DFT results

| Compound | Symmetry | Theory | Calculated smallest direct gap [eV] | expt. |
|---|---|---|---|---|
| magnesium titanium oxide (MgTiO3) | No. 12 | hybrid DFT (HSE06) | 4.577 | MgTiO3 (R-3): band gap 3.7 eV (298 K) |